| formula | case | functional | remark | smallest-magnitude principal value of the ⁶⁹Ga hyperfine tensor [MHz] | intermediate-magnitude principal value of the ⁶⁹Ga hyperfine tensor [MHz] | ⁶⁹Ga A-tensor eigenvalue of largest magnitude [MHz] |
|---|---|---|---|---|---|---|
| wurtzite GaN | substitutional Fe impurity at the Ga site paired with a substitutional P impurity at the N site, charge +1, spin 2, about C3v symmetry, nucleus: Ga with 4 N at 1.92 to 1.98 Å, 2.91 Å from the atom with the most spin, mean of 3 alike | HSE06 | may be spin-contaminated; the isotropic part lacks core polarization | 5.98 | 6.55 | 8.68 |